Calculated properties

Crystal  System  Functional  Remark  Transition-state energy relative to the isolated neutral passivated site and gas-phase HF [eV]  Reaction energy at infinite separation of reactants and products [eV]
Ge_2O≡Ge dangling bond near the Ge(001)/Al₂O₃ interface  0.3 Å into the Ge from interface 2, the lower (001) face of Ge against Al2O3, total charge 0, reaction: Ge-H + HF → Ge-F + H2  r2SCAN+rVV10  one path at one site in one model; not checked against measurements  1.21  -0.14